Computed values

Crystal & Space group & System & Method & Remark & Result \\
\hline
GaInO3 II & - & -3% isotropic strain within the (11-20) plane & DFT-LDA & - & directional harmonic mean hole mass ⟨1/mh*⟩⁻¹ 1.520 m₀; E(ε) − E(0) 18.01 meV atom⁻¹; mean in-plane stress σ∥ (positive = tensile) -8.105 GPa \\
orthorhombic AlB5N6 & Amm2, orthorhombic & at p = 4.5 GPa & PBE+D3(BJ) & doubtful & directional harmonic mean hole mass ⟨1/mh*⟩⁻¹ 1.129 m₀ \\